BaCu2TiS4 (space group Ama2) by r2SCAN+rVV10 => incompressibility 48 GPa
Pd6B (space group C2/c) by r2SCAN+rVV10 => incompressibility 185 GPa